Computed values

| Formula | Case | Method | Remark | Core-level Si 2p3/2 binding energy (from the Fermi level, calibrated to one measured line) [eV] | Core-level Si 2p3/2 binding-energy shift (relative to the substrate's own line) [eV] |
|---|---|---|---|---|---|
| bare C54-TiSi2(001) | Si atom (in C8H21N2Si; bonded to H and 2 N, and to Si of the surface) of reacted SiH2(NHtBu)2 (split into C8H21N2Si (on Si and Ti) and H (on Si)), coverage 0.64 per nm² | RPBE ΔSCF on r2SCAN+rVV10 geometries | its lab check passed, but had no case like this; the thin slab distorts; the surface is metastable, as it has a lower form; other products may be lower | 101.14 | 2.06 |